Computed values

According to harmonic transition-state theory on RPBE//rev-vdW-DF2, the decomposition of surface-bound CHNH to surface-bound HCN and hydrogen adatom on Ru(10-11) has a 200 °C forward rate constant, log10(k/s⁻¹) of 2.6, a 300 °C forward rate constant, log10(k/s⁻¹) of 4.6, a 400 °C forward rate constant, log10(k/s⁻¹) of 5.9 and a log10 of the backward rate constant in site⁻¹ s⁻¹ at 300 °C and unit coverages of 3.4.
At the harmonic transition-state theory on rev-vdW-DF2 level, the reaction NH3* + Br* → NH2* + HBr* on Mo(110) precovered with 6.2 Br per nm² (1.12 nm² cell) (remark: this method missed its lab check on clean surfaces' barriers; the barrier may be too high, as the path starts above the reactants' lowest state) shows a log10 of the forward rate constant in s⁻¹ at 200 °C, per site at unit coverages of -8.5, a log10 of the forward rate constant in s⁻¹ at 300 °C, per site at unit coverages of -4.7, a log10 of the forward rate constant in s⁻¹ at 400 °C, per site at unit coverages of -2.1 and a log10 of the backward rate constant in site⁻¹ s⁻¹ at 300 °C and unit coverages of 8.3.